Calculated properties

At the PBE+D3 level, a neutral Ca monovacancy in beta-CaGe$_{2}$ (supercell size: 24 atoms) shows a calculated highest occupied to lowest unoccupied eigenvalue gap of 0.000 eV.
At the DFT-LDA level, a neutral single vacancy in diamond-cubic Ge (supercell size: 32 atoms) shows a calculated highest occupied to lowest unoccupied eigenvalue gap of 0.000 eV.